Simulation summary

HISS run on rhombohedral intermetallic Mn3Ga4(0001) surface in #166, 6.5 Å thick film finished: density of states within about 0.2 eV of the Fermi energy = 0.256 states/eV per atom, DOS spin polarization near E_F = -9.05 %, largest single-site spin moment (m_max) = 4.071 μ_B
DFT-r2SCAN run on monoclinic hafnium zirconium titanium nitride (HfZr5TiN7) in #8, oxygen replacing nitrogen (site 6 of 7), sublattice concentration 1/21 finished: a = 5.550 Å, lattice constant b = 3.203 Å, unit-cell parameter c = 18.43 Å, average distance from the dopant site to its 6 nearest neighbors = 2.359 Å, volumetric strain based on volume per atom = 0.037 %
DFT-HSE06 run on monoclinic Ga2B3N5 in #8 finished: calculated largest eigenvalue gap in the neighborhood of the Fermi level = 4.214 eV, calculated E_gap (HOMO-LUMO) = 4.214 eV
DFT-r2SCAN run on CuRhF6 in R-3, Al substituting for Rh, 1 in 4 finished: a = 4.833 Å, unit-cell parameter c = 13.34 Å, average distance from the dopant site to its 6 nearest neighbors = 1.827 Å, volumetric strain based on volume per atom = -1.706 %
DFT-PBEsol run on trigonal intermetallic MnFePdNi(11-20) surface in #156, 6.4 Å thick film (remark: doubtful) finished: surface formation energy = 2.41 J m-2
DFT-r2SCAN run on Ga5Al3AsSb7 in Pmm2 finished: a = 4.311 Å, lattice constant b = 8.628 Å, unit-cell parameter c = 12.15 Å
r2SCAN+D3(BJ)-ATM+SOC run on hexagonal ordered YTe0.5Se0.5 in #194, phosphorus replacing selenium, sublattice concentration 1/8 (remark: doubtful: it includes the strain energy of another functional's geometry) finished: energy of substitution = -0.31 eV
BEEF-vdW run on hexagonal intermetallic PtAg5(10-10) surface in #189, 8.5 Å thick film finished: electron work function = 4.42 eV
DFT-HSE06 run on tetragonal intermetallic Ta5W4Zn(1 0 1) surface in #123, 6.3 Å thick film finished: electron work function = 3.99 eV
optPBE-vdW run on trigonal Pb6STe5(10-10) surface in #164, 7.8 Å thick film finished: ionization energy = 4.88 eV
DFT-PBEsol run on tetragonal intermetallic Hf5MnRh4 in #123 finished: mean atomic volume = 16.5 Å³/atom
HSEsol run on monoclinic Hf3S2SeTe3 in #8, bismuth replacing hafnium (next to 2 S, 1 Se and 3 Te), sublattice concentration 1/9 finished: density of states within about 0.4 eV of the Fermi energy = 0.158 states/eV per atom
HSE06+BSE run on triclinic MgGaAlS3Te in #1 finished: 589 nm refractive index with excitonic contributions included = 2.632
DFT-HSE06 run on tetragonal intermetallic MgAuZn2(1 0 0) surface in #139, 6.0 Å thick film finished: calculated energy band gap = 0.00 eV
DFT-r2SCAN run on monoclinic gallium aluminum antimonide (Ga2AlSb3) in #8 finished: a = 7.500 Å, lattice constant b = 13.00 Å, unit-cell parameter c = 7.146 Å
DFT (LDA) run on iridium gallium oxide (IrGa2O6), (010) slab, roughly 10 angstroms thick, using the ordered phase's crystallographic axes, outermost oxygen atoms replaced by selenium finished: net magnetization = 0.00 μ_B/atom